With r²SCAN on PBEsol geometries, we obtain for randomly located nitrogen interstitial defects (N_i) in rhodium metal (Rh) (space group Fm-3m) (c = 2.9/100 per lattice site) a rough share of the projected density of states at the Fermi level (on Rh) of 100 % and a rough share of the projected density of states at the Fermi level (on N) of 0.0 %.
Calculations on epitaxial Ta strained to the in-plane lattice of Re(0001) with rev-vdW-DF2 (remark: the same calculation in r2SCAN+rVV10 missed its lab check on wetting) yield an energy per atom to add monolayer 1 from the unstrained bulk metal (negative if it wets) of 0.15 eV, an energy per atom to add monolayer 2 from the unstrained bulk metal of 0.21 eV, an energy per atom to add monolayer 3 from the unstrained bulk metal of 0.27 eV, a change in surface energy from the first monolayer, against the bulk metal of 0.35 J/m², a binding energy per atom of the first monolayer against free atoms (positive if bound) of 8.11 eV and an energy per atom to bury the first monolayer under the substrate's top layer of 0.22 eV.
Calculations on CaZrO3 perovskite ((001) epilayer with -2% biaxial strain, sp. gr. P21/m, pseudocubic a ≤ b) with DFT (LDA) (remark: the same calculation in PBEsol on the r2SCAN+rVV10 structure missed its lab check) yield an optical permittivity along a of 4.73, an optical permittivity along b of 4.62 and an optical permittivity along c of 4.75.
With DFT-r2SCAN, we obtain for the R3m phase of InGaZnO4 with tungsten impurities occupying 6.25% of the indium lattice sites (7.7×10²⁰ per cm³) (crystal with Ga and Zn in separate layers, periodic array of neutral dopants, at the undoped r2SCAN lattice, site symmetry 3m, no spin-orbit coupling) (remark: not checked against measurements; dopant states pin the Fermi level, so the carrier count is an estimate) a mean energy of the second-lowest majority-spin W d level in the conduction band (above the valence band edge) of 2.46 eV, a bottom of the second-lowest majority-spin W d level in the conduction band (above the valence band edge) of 2.43 eV, a top of the second-lowest majority-spin W d level in the conduction band (above the valence band edge) of 2.48 eV, a filling of the second-lowest majority-spin W d level in the conduction band of 71 % and a share on W of the second-lowest majority-spin W d level in the conduction band of 73 %.
Calculations on Si(GeH3)Cl3⁻(g) → SiCl3(g) + GeH3⁻(g) with ωB97M-V//ωB97X-D3(BJ) (remark: not checked against measurements) yield a dissociation energy at 0 K of 2.14 eV.
With ωB97M-V//ωB97X-D3(BJ), we obtain for the gas-phase dissociation Pd(allyl)(OH) → Pd(OH) + allyl (remark: not checked against measurements; unsure, as CCSD(T) disagrees) a bond dissociation energy at 0 K of 2.51 eV.
With scalar-relativistic r²SCAN, we obtain for a pair of neutral Br and Sb atoms in vacuum (lowest-energy electronic solution found) a highest occupied orbital energy (2.2 Å apart) of -5.14 eV and a highest occupied orbital energy (2.4 Å apart) of -5.48 eV.
With RPBE, we obtain for interfacial Cl in the Ir(111)/Ti-TiN(111) coincidence interface (Ti-terminated TiN) (Γ = 1/1.02 atoms/nm², 16:13 interface supercell, twisted by 13.9°, TiN lattice strained 0.8% and 0.8%) (remark: not checked against measurements; an idealized interface, with no sites tried inside the TiN) a segregation energy from a substitutional site in bulk Ir (negative if bound) (most stable site) of -1.50 eV.
Calculations on an In atom (bonded to 5 O; 3.40 Å from the defect) at interstitial H (charge +1; as a hydroxyl; nearest metals In at 2.6 Å, Zn at 2.6 Å, In at 2.7 Å, In at 2.8 Å and Ga at 3.2 Å) in amorphous phase of In-Ga-Zn-O with 4:1:1 cation stoichiometry with LAK on r²SCAN geometries (remark: such values missed their lab check, which had only other elements; a learned potential made the glass; the sign means little, as η is near 1) yield a quadrupole coupling C_Q of ¹¹⁵In of -152 MHz.
Calculations on HfO2:La (Pca2₁, 6.25% cation-site substitution, 1.56% of O sites vacant for charge balance) ((001) film, biaxial strain ε = +2%, one quasi-random cation arrangement in a Hf30La2O63 cell) with r²SCAN+rVV10 yield an effective coordination number of La of 6.5, a mean bond length of La of 2.405 Å, an effective coordination number of Hf of 6.5, a mean bond length of Hf of 2.139 Å, an effective coordination number of O of 3.3 and a mean bond length of O of 2.145 Å.
With scalar-relativistic LDA, we obtain for a pair of neutral F and Al atoms in vacuum (b = 0 trajectory on the lowest electronic state found, as a function of relative translational energy) (remark: not checked against measurements) a distance of closest approach (at 1000 eV) of 0.3219 Å and a distance of closest approach (at 3000 eV) of 0.1914 Å.
With PBE0-D3(BJ), we obtain for the gas-phase reaction Hf(CH2SiMe3)(NMe2)3 → Hf(NMe2)3 + CH2SiMe3 (remark: not checked against measurements) a bond dissociation enthalpy at 298 K of 336.1 kJ/mol and a reaction entropy at 298 K and 1 bar of 207 J/(mol K).
With r²SCAN+rVV10, we obtain for the reaction HfCp(NMe2)3 → Hf(C5H5)(NMe2)2* + NMe2* (HfCp(NMe2)3 = (cyclopentadienyl)tris(dimethylamido)hafnium) at a full inhibitor layer of HCOOH (bound by HCOOH → CHO2* + ½ H2; 6.7 per nm²) on clean (111) facet of Cu (1.48 nm² surface unit cell) (remark: not checked against measurements; a lower path may exist; a surface atom is drawn up, over an unknown barrier; from a constrained structure, not a true saddle; the inhibitors move aside, over an unknown barrier) a transition-state energy (relative to the separated reactants) of 1.38 eV, an activation barrier (from the adsorbed state) of 2.33 eV and a shift of the transition-state energy by the inhibitor (inhibited less uninhibited surface, each at its best site) of 2.15 eV.
With DFT (LDA), we obtain for Hf0.5Zr0.5O2:Gd (Pca2₁, 6.25% cation-site substitution, 1.56% of O sites vacant for charge balance) (zero stress, one Hf15Zr15Gd2O63 special quasirandom structure (SQS)) (remark: not checked against measurements) a mean optical permittivity of 5.26.
Calculations on a surface Ni atom (bonded to 4 Si, and to Cl and W of the adsorbate; 0.3 Å above the adsorbate-free surface's top heavy atom) beside intact adsorbed WOCl4 on bare NiSi(010), in the setting Pnma, whose b is the shortest axis (coverage 0.89 per nm²) with PBEsol ΔSCF on r²SCAN+rVV10 geometries (remark: its lab check passed, but had no case like this; the thin slab distorts; the surface is metastable, as it has a lower form; its calibration, in a metal, may not carry over; at best metastable, as a reacted form is lower) yield a core-level Ni 2p3/2 binding energy (from the Fermi level, calibrated to one measured line) of 852.97 eV.
Calculations on a Si dangling bond (backed by two Si and one O) (charge +1; 0.9 Å into the Si from the Si/SiO2 interface at the channel's upper face; nearest its centre are Si at 0.0 Å, O at 1.6 Å and Si at 2.3 Å) in a stack of La-doped HfO2/SiO2 on Si(001) with PBEsol on HSE06 geometries (remark: atoms' shifts narrowly missed their lab check; one small model of the interface) yield an initial-state Si 2p binding-energy shift caused by the defect (one atom 0.0 Å from the defect's centre) of 1.41 eV, an initial-state O 1s binding-energy shift caused by the defect (one atom 1.6 Å from the defect's centre) of 0.95 eV, an initial-state Si 2p binding-energy shift caused by the defect (mean over 2 atoms 2.3 Å from the defect's centre) of 0.65 eV, an initial-state Si 2p binding-energy shift caused by the defect (one atom 3.1 Å from the defect's centre) of 0.44 eV, an initial-state Si 2p binding-energy shift caused by the defect (mean over 2 atoms 3.3 Å from the defect's centre) of 0.45 eV and an initial-state Si 2p binding-energy shift caused by the defect (mean over 2 atoms 3.8 Å from the defect's centre) of 0.30 eV.